Calculated properties

1. tetragonal Bi2 Ca1 La3 in P-4m2, no. 115: r2SCAN+rVV10 largest spin magnetic moment in an atom-centered sphere 0.19 μB
2. monoclinic Cs2 Cu3 F12 In1 in C2/m, no. 12: DFT-r2SCAN largest spin magnetic moment in an atom-centered sphere 1.01 μB
3. orthorhombic Cr1 Ga1 O4 Zn1 in Imma, no. 74: r2SCAN+U largest spin magnetic moment in an atom-centered sphere 2.45 μB, min E(other magnetic orders) − min E(altermagnetic orders) -1.2 meV per magnetic atom
4. triclinic Cu1 F5 Fe1 in P-1, no. 2: r2SCAN+U largest spin magnetic moment in an atom-centered sphere 4.07 μB
5. tetragonal K1 O3 in I4/mcm, no. 140: DFT-r2SCAN largest spin magnetic moment in an atom-centered sphere 0.30 μB, splitting between spin-up and spin-down bands averaged over the top 1 eV of filled states 0.009 eV, avg. spin splitting (CBM to CBM + 1 eV) 0.009 eV, min E(other magnetic orders) − min E(altermagnetic orders) 0.2 meV per magnetic atom
6. cubic F6 Re1 Sn1 in Fm-3m, no. 225: DFT-r2SCAN largest spin magnetic moment in an atom-centered sphere 1.50 μB
7. triclinic Al2 Fe1 O12 P3 in P1, no. 1: r2SCAN+U largest spin magnetic moment in an atom-centered sphere 3.86 μB
8. triclinic Ag2 F3 O2 in P-1, no. 2: DFT-r2SCAN largest spin magnetic moment in an atom-centered sphere 0.47 μB
9. CrGeON in Pmc21: DFT-r2SCAN largest spin magnetic moment in an atom-centered sphere 3.14 μB, min E(other magnetic orders) − min E(altermagnetic orders) -232 meV per magnetic atom
10. monoclinic La1 Sc5 in Cm, no. 8: DFT-r2SCAN largest spin magnetic moment in an atom-centered sphere 0.41 μB
11. BaMnSe3 in P63/mmc: r2SCAN+rVV10 largest spin magnetic moment in an atom-centered sphere 3.17 μB, min E(other magnetic orders) − min E(altermagnetic orders) -18 meV per magnetic atom
12. ZnNi4O5 in Immm: r2SCAN+U largest spin magnetic moment in an atom-centered sphere 1.67 μB
13. orthorhombic La1 O8 Sr3 V2 in Amm2, no. 38: r2SCAN+U largest spin magnetic moment in an atom-centered sphere 1.33 μB
14. orthorhombic Fe1 Mn5 Ta6 in Immm, no. 71: DFT-r2SCAN largest spin magnetic moment in an atom-centered sphere 1.32 μB
15. monoclinic Mn1 S2 Sc2 Se2 in Cm, no. 8: DFT-r2SCAN largest spin magnetic moment in an atom-centered sphere 4.30 μB
16. orthorhombic K1 O2 Pt1 in Cmcm, no. 63: DFT-r2SCAN largest spin magnetic moment in an atom-centered sphere 0.26 μB